First-principles data

PBEsol gives Ge_Si (q = 0) (site 1 of 7) in ordered Ge₀.₁₂₅Si₀.₈₇₅ [No. 6] (supercell of 32 atoms) a calculated HOMO-LUMO gap of 0.181 eV.